Simulation summary

Compound; System; Theory; Remark; Segregation energy from the film's middle (negative if favorable) [eV per Al]
antipolar o-ZrO2 (001) film (Pbca, freestanding, 6 cation layers thick); 10.1 × 5.3 × 5.1 Å cell setting, bare surfaces, 2 Zr replaced by Al in the topmost cation layer and 1 O removed from the slab per 53 Å² cell; one-shot HSE06 on r2SCAN+rVV10 orbitals and geometries; "the same calculation in r2SCAN+rVV10 missed its lab check; the doped film is only metastable with the dopants in the middle; includes a rearrangement of a face with the dopants in the middle"; -0.940
freestanding rutile-type TiO2 (P42/mnm) nanosheet with (110) faces and a thickness of 6 cation layers; p(2×1), clean surfaces, 1 substitutional Al at Ti sites with 1 F at O sites per 38 Å² cell, dopants in the second cation layer from the surface; PBEsol on r2SCAN+rVV10 geometries; the same calculation in r2SCAN+rVV10 missed its lab check; -0.224